r2SCAN and r2SCAN+rVV10 gives Bi4Te3S3 in R3m a highest LO frequency of the IR-active modes of 239 cm^-1.
r2SCAN + spin-orbit coupling gives Ruddlesden-Popper Ba4Zr3S10 in I4/mmm (remark: The undoped crystal's own electrons and holes change the coefficient by 10 μV/K or more up to 10¹⁸ per cm³ at 600 K and up to 10¹⁹ at 900 K, and the second set's often at heavier doping and lower temperature too. Those values, of which some even have their sign reversed, hang on the gap, and on giving electrons and holes the same relaxation time. r2SCAN usually makes a gap too narrow. HSE06 gives these bands a gap of 1.18 eV) an intrinsic conductivity per unit relaxation time (σ/τ) at T = 600 K of 0.010 ×10¹⁸ per Ω m s and an intrinsic conductivity per unit relaxation time (σ/τ) at T = 900 K of 0.19 ×10¹⁸ per Ω m s.
r2SCAN+rVV10 predicts that rubidium lanthanum sulfide (RbLaS2) in R-3m (evaluated at temperature T = 300 K) has a grain-interior phonon thermal conductivity parallel to a at 100 nm grain size of 3.1 W/(m·K), a κ_L along b in a single 100 nm grain of 3.1 W/(m·K) and an intragranular κ_lat along the c axis (grain size 100 nm) of 1.5 W/(m·K).
DFT-r2SCAN gives calcium hafnium sulfide (Ca2Hf3S8) in C2/m (evaluated at temperature T = 300 K) a grain-interior phonon thermal conductivity parallel to a at 100 nm grain size of 1.7 W/(m·K), a κ_L along b in a single 100 nm grain of 2.1 W/(m·K) and an intragranular κ_lat along the c axis (grain size 100 nm) of 2.5 W/(m·K).